Calculated properties

MACE-MPA-0 (machine-learned potential) gives 1H-CaAlSi in P-6m2 (biaxial ε∥ = +1%, (0001) plane) a lowest optical phonon at the zone centre (negative if imaginary) of 90.23 cm⁻¹. LAK predicts that tetragonal Sn2ZrTiO6 in P4mm has a volume of 14.3 Å³ per atom. GGA-PBEsol predicts that tetragonal CoNi2Sn6 in I4/mmm ((001)-plane biaxial strain: -2.4%, cell clamped out of plane) has a density of states within about 0.2 eV of the Fermi level of 0.360 states/eV per atom and a mean in-plane stress, positive in tension of -6.370 GPa. MACE-MPA-0 (machine-learned potential) gives orthorhombic CaSrHf2O6 in Pmm2 a volume of 14.2 Å³ per atom. GGA-PBE gives anti-CdI2-type Ti2O in P-3m1 a lattice constant a of 2.979 Å, a lattice constant c of 4.809 Å, a density of 5.019 g/cm³, a mean distance to the nearest neighbour of 2.146 Å, a shortest distance from O to its first shell of neighbours of 2.146 Å and a longest distance from O to its first shell of neighbours of 2.146 Å. When it is measured, a = 2.96 Å (anti-CdI2 type, 298 K) and the density is 5 g/cm³ (hexagonal, X-ray density). rev-vdW-DF2 predicts that trigonal NbMoSSe3 in P3m1 (biaxial ε∥ = +0.5%, (0001) plane) has a lattice constant a of 3.355 Å, a lattice constant c of 12.71 Å, a density of 6.138 g/cm³, a mean distance to the nearest neighbour of 2.536 Å, a shortest distance from Mo to its first shell of neighbours of 2.444 Å and a longest distance from Mo to its first shell of neighbours of 2.560 Å. HSE06@PBE predicts that RbCdGeAs2 in P-1 (-3.6% uniaxial strain along [100]) has a computed band gap of 1.25 eV. PBE+D3(BJ) predicts that tetragonal CuCl2 in P4/mmm has an energy of formation of -0.32 eV per atom. Experimentally, CuCl2 (C2/m) has a formation enthalpy of -52.3 kcal/mol, or -0.756 eV/atom (298 K).